Computed values

With ωB97M-V//r2SCAN+rVV10, we obtain for the reaction Ga(CH3)2* → GaCH3* + CH3* (decomposition of an adsorbed fragment; the group's CH3 moves to a surface In atom that is bonded to its site, and its Ga atom bonds to a surface As atom that is two bonds from its site) at two bonded surface atoms (In-CH3 and As-Ga(CH3)2) on otherwise bare InAs(110) (periodic surface cell, 1.57 nm²) (remark: not checked against measurements) a reaction energy of 0.73 eV and a reaction energy (to the product, at the best site found) of 0.45 eV. With r2SCAN+rVV10, we obtain for the reaction Ti-O + CH3OH → Ti-OCH3 + H-O of one molecule with one Ti-O bond in amorphous phase of TiO2 (TS, one representative scissile bond (originally 1.95 Å), attacked Ti centre bound to 6 O, leaving-group O bound to 3 Ti at 107° and 135° to the scissile bond) (remark: a learned potential made the glass; other bonds change too; the attacked bond doesn't fully break; a higher saddle may lie on the way) a distance from the attacked Ti to the leaving O of 2.29 Å, a distance from the attacked Ti to the molecule's O of 2.11 Å, a distance from the molecule's O to the transferred H of 1.13 Å and a distance from the leaving O to the transferred H of 1.24 Å. With BEEF-vdW on rev-vdW-DF2 geometries, we obtain for an ordered monolayer of the carboxylic acid C5H10O2 (R-COOH → RCOO* + H*, R = butyl, H* on a surface anion) on clean wurtzite ZnO(10-10) (packing density 4.47 molecules/nm², 3 per supercell) (remark: not checked against measurements) a reaction energy per molecule (from the uncoated surface and the gas, negative if favourable) of -2.00 eV. With r2SCAN molecular dynamics, we obtain for one impact of a neutral 50 eV Ar atom on fluorinated monoclinic HfO2(-111), with 18.3 F per nm², after adding 6.1 HF per nm² (incident along the normal, aimed at a point 0.1 Å from the highest Hf atom, on a line that passes 1.11 Å from F 1.6 Å above the top and 1.72 Å from F 1.2 Å above the top, slab at 0 K) (remark: not checked against measurements; one trajectory, not a mean) an exit angle of the reflected Ar (from the normal) of 25 degrees, a scattering angle of the reflected Ar (from its incident direction) of 155 degrees, an exit angle of the HF ejected from the front (from the normal, the lower of its 2 distinct values) of 41 degrees and an exit angle of the HF ejected from the front (from the normal, the higher of its 2 distinct values) of 83 degrees. With HSE06-D3(BJ)//r2SCAN+rVV10 with a ωB97M-V cluster correction, we obtain for the etch step (*Ge)GeI3 → *GeI + GeI2(g) (GeI2 leaving; once the site has reacted with 2 HI) on (111) surface of germanium with one H atop every top-layer Ge atom (1.25 nm^2 surface supercell) (remark: not checked against measurements) a reaction energy (to the adsorbed products, before desorption) of 0.14 eV. With LAK on r2SCAN geometries, we obtain for an O atom (bonded to 2 Ga and 1 Zn at 1.87 to 2.04 Å) in amorphous In-Ga-Zn oxide (In:Ga:Zn = 1:4:1) (defect-free, quenched sample 5) (remark: such values missed their lab check; a learned potential made the glass) a quadrupole coupling C_Q of ¹⁷O of -3.22 MHz. With rev-vdW-DF2, we obtain for the reaction Co(CH2CHCH2)(CO)3* → Co(CO)3* + CH2CHCH2* on Co(0001) (remark: this method missed its lab check; it probably has a faster way to split) an energy of the transition state relative to the gas-phase reactant of -2.37 eV. Calculations on the aqueous conversion of [Ba(OH)(H2O)7]⁺ (square antiprismatic, singlet) to [Ba(OH)(H2O)7]⁺ (dodecahedral, singlet) with ωB97M-V/SMD//B3LYP-D4 with 12 explicit outer waters and a learned potential's vibrations (remark: not checked against measurements; unsure by about 10 kJ/mol) yield a standard Gibbs energy change at 25 °C of 15.0 kJ/mol. Calculations on the Se(As)–V(Ga) complex in zincblende gallium monoarsenide (charge 0, spin 1, about Cs symmetry, nucleus: Ga with 4 As at 2.44 to 2.47 Å, 2.44 Å from the atom with the most spin, mean of 2 alike) with PBEsol on HSE06 geometries (remark: the ground state is unsure; the isotropic part lacks core polarization) yield an isotropic ⁶⁹Ga hyperfine coupling a of -11.0 MHz and an axial ⁶⁹Ga hyperfine coupling b (A∥ = a + 2b) of 1.85 MHz. Calculations on the Si(SiH3)(OH)2-SiH3 silicon model cluster at the second transition state of aqueous H2O2 oxidation of its Si-Si bond (1 further explicit water, etchant at 1 mol/L, multistep oxidation; at this point: Si-O forms, Si-Si breaks, O-O breaks and H transfer) with ωB97M-V/SMD//B3LYP-D4 yield a Si-Si Wiberg bond order (bond to the leaving group) of 0.69, an intrinsic atomic orbital charge on the central Si of 1.20 e and an intrinsic atomic orbital charge on the leaving Si of 0.28 e. With PBEsol on r2SCAN geometries, we obtain for Pt on Al's site in Ru2Al3 (I4/mmm) (the lowest of the inequivalent sites) (remark: not checked against measurements) a solution energy (against bulk Pt and bulk Al) of 1.37 eV. With r2SCAN, we obtain for an extra Ru atom in amorphous WO3 (charge +4, mean over cells' lowest sites) (remark: a learned potential made the glass) a Bader charge of Ru of 1.98 e and a net spin moment of 2 μB. With rev-vdW-DF2, we obtain for the reaction Rh(hfac)(CO)2* → Rh(CF3C(O)CC(CF3)O)(CO)2* + H* on Rh(211) precovered with 5.6 Al per nm² (1.78 nm² cell, hfac: hexafluoroacetylacetonate) (remark: the barrier may be too low, as DFT didn't follow the whole path) a C-H distance in the transition state (breaking bond) of 1.51 Å, a magnitude of the transition state's imaginary frequency (rigid slab) of 806 cm-1, a net Bader charge on the adsorbate in the transition state of -2.55 e and a zero-point correction to the forward barrier of -0.22 eV. With r2SCAN+rVV10, we obtain for the reaction CBr4(g) → CBr3* + Br* (dissociative adsorption; CBr3 goes to the Al atom and Br to the N atom) at two bonded surface atoms (bare Al and bare N) on clean AlN(10-10) (1.23 nm² cell) (remark: a much lower form of the product may exist) a length of the new C-Al bond in the product of 2.06 Å and a length of the new Br-N bond in the product of 1.95 Å. Calculations on an O atom (in C5H5FeO3; bonded to O and C; one of 2 alike) of the adsorbed product of the step O-Fe(C5H5)* + O3 → O-Fe(C5H5O3)* (earlier: FeCp2 binds at O-H and loses Cp as CpH) on hydroxylated α-cristobalite SiO2(101) (single silanols, 4.9 OH/nm²) (surface coverage 0.61 nm⁻²) with r2SCAN on r2SCAN+rVV10 geometries (remark: the product may have lower forms; less sure, as electrons probably drifted into a level that the hole pulls down) yield a Bader charge of O (with the core hole, counting its charge) of -0.29 e and an adsorbate's gain of Bader electrons with the core hole (which overstates the charge transfer) of 0.12. Calculations on diffusion of the pair of substitutional Ni and a vacancy on Si sites in bulk C11b WSi2 with PBEsol (remark: not checked against measurements) yield a migration barrier of 0.54 eV.